Relaxed structures from a DFT study of Cu3Sn (Pmmn); D0a structure, axes b < c < a, in tension along [001]

They can include metastable forms, forms that only their symmetry keeps from distorting, and reference structures, such as a clean host or a free molecule. Many lattices were held, and may come from another functional.

The crystal (Cu3Sn), relaxed in r2SCAN with its tensile strain held at 1% and its other strains free:
{"group": "Pmmn", "origin": 2, "cell": {"a": 4.269, "b": 5.456, "c": 4.829}, "sites": [["Cu", "2b", 0.25, 0.75, 0.7042], ["Cu", "4e", 0.25, 0.0035, 0.1538], ["Sn", "2a", 0.25, 0.25, 0.6558]]}

The crystal (Cu3Sn), relaxed in r2SCAN with its tensile strain held at 2.5% and its other strains free:
{"group": "Pmmn", "origin": 2, "cell": {"a": 4.244, "b": 5.434, "c": 4.901}, "sites": [["Cu", "2b", 0.25, 0.75, 0.7081], ["Cu", "4e", 0.25, 0.0041, 0.1521], ["Sn", "2a", 0.25, 0.25, 0.6529]]}

The crystal (Cu3Sn), relaxed in r2SCAN with its tensile strain held at 5% and its other strains free:
{"group": "Pmmn", "origin": 2, "cell": {"a": 4.204, "b": 5.402, "c": 5.02}, "sites": [["Cu", "2b", 0.25, 0.75, 0.215], ["Cu", "4e", 0.25, 0.0042, 0.6494], ["Sn", "2a", 0.25, 0.25, 0.1478]]}

The crystal (Cu3Sn), relaxed in r2SCAN with its tensile strain held at 7.5% and its other strains free:
{"group": "Pmmn", "origin": 2, "cell": {"a": 4.171, "b": 5.37, "c": 5.14}, "sites": [["Cu", "2b", 0.25, 0.75, 0.2214], ["Cu", "4e", 0.25, 0.0034, 0.6469], ["Sn", "2a", 0.25, 0.25, 0.1426]]}

The crystal (Cu3Sn), relaxed in r2SCAN with its tensile strain held at 10% and its other strains free:
{"group": "Pmmn", "origin": 2, "cell": {"a": 4.137, "b": 5.339, "c": 5.259}, "sites": [["Cu", "2b", 0.25, 0.75, 0.7278], ["Cu", "4e", 0.25, 0.0024, 0.1449], ["Sn", "2a", 0.25, 0.25, 0.638]]}

The crystal (Cu3Sn), relaxed in r2SCAN with its tensile strain held at 12.5% and its other strains free:
{"group": "Pmmn", "origin": 2, "cell": {"a": 4.103, "b": 5.308, "c": 5.379}, "sites": [["Cu", "2b", 0.25, 0.75, 0.2344], ["Cu", "4e", 0.25, 0.0011, 0.6435], ["Sn", "2a", 0.25, 0.25, 0.1332]]}

The crystal (Cu3Sn), relaxed in r2SCAN with its tensile strain held at 15% and its other strains free:
{"group": "Pmmn", "origin": 2, "cell": {"a": 4.075, "b": 5.274, "c": 5.498}, "sites": [["Cu", "2b", 0.25, 0.75, 0.2389], ["Cu", "4e", 0.25, 0, 0.6415], ["Sn", "2a", 0.25, 0.25, 0.1285]]}

The crystal (Cu3Sn), relaxed in r2SCAN with its tensile strain held at 17.5% and its other strains free:
{"group": "Pmmn", "origin": 2, "cell": {"a": 4.056, "b": 5.226, "c": 5.618}, "sites": [["Cu", "2b", 0.25, 0.75, 0.745], ["Cu", "4e", 0.25, 0.5014, 0.14], ["Sn", "2a", 0.25, 0.25, 0.6224]]}

The crystal (Cu3Sn), relaxed in r2SCAN with its tensile strain held at 16.25% and its other strains free:
{"group": "Pmmn", "origin": 2, "cell": {"a": 4.066, "b": 5.252, "c": 5.558}, "sites": [["Cu", "2b", 0.25, 0.75, 0.2421], ["Cu", "4e", 0.25, 0.5007, 0.641], ["Sn", "2a", 0.25, 0.25, 0.1257]]}

The crystal (Cu3Sn), relaxed in PBEsol with its tensile strain held at 1% and its other strains free:
{"group": "Pmmn", "origin": 2, "cell": {"a": 4.247, "b": 5.422, "c": 4.813}, "sites": [["Cu", "2b", 0.25, 0.75, 0.7036], ["Cu", "4e", 0.25, 0.0033, 0.1538], ["Sn", "2a", 0.25, 0.25, 0.6546]]}

The crystal (Cu3Sn), relaxed in PBEsol with its tensile strain held at 2.5% and its other strains free:
{"group": "Pmmn", "origin": 2, "cell": {"a": 4.22, "b": 5.4, "c": 4.885}, "sites": [["Cu", "2b", 0.25, 0.75, 0.2078], ["Cu", "4e", 0.25, 0.0039, 0.6519], ["Sn", "2a", 0.25, 0.25, 0.1513]]}

The crystal (Cu3Sn), relaxed in PBEsol with its tensile strain held at 5% and its other strains free:
{"group": "Pmmn", "origin": 2, "cell": {"a": 4.181, "b": 5.37, "c": 5.004}, "sites": [["Cu", "2b", 0.25, 0.75, 0.2149], ["Cu", "4e", 0.25, 0.0039, 0.6492], ["Sn", "2a", 0.25, 0.25, 0.1457]]}

The crystal (Cu3Sn), relaxed in PBEsol with its tensile strain held at 7.5% and its other strains free:
{"group": "Pmmn", "origin": 2, "cell": {"a": 4.147, "b": 5.337, "c": 5.123}, "sites": [["Cu", "2b", 0.25, 0.75, 0.2215], ["Cu", "4e", 0.25, 0.0032, 0.6468], ["Sn", "2a", 0.25, 0.25, 0.1402]]}

The crystal (Cu3Sn), relaxed in PBEsol with its tensile strain held at 10% and its other strains free:
{"group": "Pmmn", "origin": 2, "cell": {"a": 4.113, "b": 5.303, "c": 5.242}, "sites": [["Cu", "2b", 0.25, 0.75, 0.2275], ["Cu", "4e", 0.25, 0.0024, 0.6445], ["Sn", "2a", 0.25, 0.25, 0.1348]]}

The crystal (Cu3Sn), relaxed in PBEsol with its tensile strain held at 12.5% and its other strains free:
{"group": "Pmmn", "origin": 2, "cell": {"a": 4.079, "b": 5.272, "c": 5.361}, "sites": [["Cu", "2b", 0.25, 0.75, 0.7338], ["Cu", "4e", 0.25, 0.0012, 0.1425], ["Sn", "2a", 0.25, 0.25, 0.6293]]}

The crystal (Cu3Sn), relaxed in PBEsol with its tensile strain held at 17.5% and its other strains free:
{"group": "Pmmn", "origin": 2, "cell": {"a": 4.033, "b": 5.182, "c": 5.599}, "sites": [["Cu", "2b", 0.25, 0.75, 0.2446], ["Cu", "4e", 0.25, 0.5013, 0.6385], ["Sn", "2a", 0.25, 0.25, 0.1167]]}

The crystal (Cu3Sn), relaxed in PBEsol with its tensile strain held at 15% and its other strains free:
{"group": "Pmmn", "origin": 2, "cell": {"a": 4.056, "b": 5.231, "c": 5.48}, "sites": [["Cu", "2b", 0.25, 0.75, 0.2392], ["Cu", "4e", 0.25, 0.5001, 0.6408], ["Sn", "2a", 0.25, 0.25, 0.1236]]}

The crystal (Cu3Sn), relaxed in RPBE with its tensile strain held at 1% and its other strains free:
{"group": "Pmmn", "origin": 2, "cell": {"a": 4.368, "b": 5.587, "c": 4.967}, "sites": [["Cu", "2b", 0.25, 0.75, 0.7049], ["Cu", "4e", 0.25, 0.0032, 0.1535], ["Sn", "2a", 0.25, 0.25, 0.6543]]}

The crystal (Cu3Sn), relaxed in RPBE with its tensile strain held at 2.5% and its other strains free:
{"group": "Pmmn", "origin": 2, "cell": {"a": 4.343, "b": 5.564, "c": 5.041}, "sites": [["Cu", "2b", 0.25, 0.75, 0.7093], ["Cu", "4e", 0.25, 0.0036, 0.1518], ["Sn", "2a", 0.25, 0.25, 0.651]]}

The crystal (Cu3Sn), relaxed in RPBE with its tensile strain held at 5% and its other strains free:
{"group": "Pmmn", "origin": 2, "cell": {"a": 4.306, "b": 5.53, "c": 5.164}, "sites": [["Cu", "2b", 0.25, 0.75, 0.7167], ["Cu", "4e", 0.25, 0.0036, 0.1493], ["Sn", "2a", 0.25, 0.25, 0.6454]]}

The crystal (Cu3Sn), relaxed in RPBE with its tensile strain held at 7.5% and its other strains free:
{"group": "Pmmn", "origin": 2, "cell": {"a": 4.274, "b": 5.498, "c": 5.286}, "sites": [["Cu", "2b", 0.25, 0.75, 0.7237], ["Cu", "4e", 0.25, 0.0028, 0.1472], ["Sn", "2a", 0.25, 0.25, 0.64]]}

The crystal (Cu3Sn), relaxed in RPBE with its tensile strain held at 10% and its other strains free:
{"group": "Pmmn", "origin": 2, "cell": {"a": 4.242, "b": 5.463, "c": 5.409}, "sites": [["Cu", "2b", 0.25, 0.75, 0.2305], ["Cu", "4e", 0.25, 0.0019, 0.6451], ["Sn", "2a", 0.25, 0.25, 0.1345]]}

The crystal (Cu3Sn), relaxed in RPBE with its tensile strain held at 12.5% and its other strains free:
{"group": "Pmmn", "origin": 2, "cell": {"a": 4.214, "b": 5.425, "c": 5.532}, "sites": [["Cu", "2b", 0.25, 0.75, 0.2368], ["Cu", "4e", 0.25, 0.0007, 0.6433], ["Sn", "2a", 0.25, 0.25, 0.129]]}

The crystal (Cu3Sn), relaxed in RPBE with its tensile strain held at 11.25% and its other strains free:
{"group": "Pmmn", "origin": 2, "cell": {"a": 4.227, "b": 5.443, "c": 5.471}, "sites": [["Cu", "2b", 0.25, 0.75, 0.2338], ["Cu", "4e", 0.25, 0.0013, 0.6443], ["Sn", "2a", 0.25, 0.25, 0.1317]]}

The crystal (Cu3Sn), relaxed in RPBE with its tensile strain held at 10.63% and its other strains free:
{"group": "Pmmn", "origin": 2, "cell": {"a": 4.234, "b": 5.453, "c": 5.44}, "sites": [["Cu", "2b", 0.25, 0.75, 0.7322], ["Cu", "4e", 0.25, 0.0016, 0.1447], ["Sn", "2a", 0.25, 0.25, 0.633]]}

The crystal (Cu3Sn), relaxed in RPBE with its tensile strain held at 11.87% and its other strains free:
{"group": "Pmmn", "origin": 2, "cell": {"a": 4.22, "b": 5.434, "c": 5.501}, "sites": [["Cu", "2b", 0.25, 0.75, 0.7353], ["Cu", "4e", 0.25, 0.001, 0.1438], ["Sn", "2a", 0.25, 0.25, 0.6303]]}

The crystal (Cu3Sn), relaxed in RPBE with its tensile strain held at 17.5% and its other strains free:
{"group": "Pmmn", "origin": 2, "cell": {"a": 4.173, "b": 5.33, "c": 5.778}, "sites": [["Cu", "2b", 0.25, 0.75, 0.7478], ["Cu", "4e", 0.25, 0.5013, 0.1391], ["Sn", "2a", 0.25, 0.25, 0.6168]]}

The crystal (Cu3Sn), relaxed in RPBE with its tensile strain held at 15% and its other strains free:
{"group": "Pmmn", "origin": 2, "cell": {"a": 4.193, "b": 5.379, "c": 5.655}, "sites": [["Cu", "2b", 0.25, 0.75, 0.7422], ["Cu", "4e", 0.25, 0.5004, 0.1413], ["Sn", "2a", 0.25, 0.25, 0.6232]]}
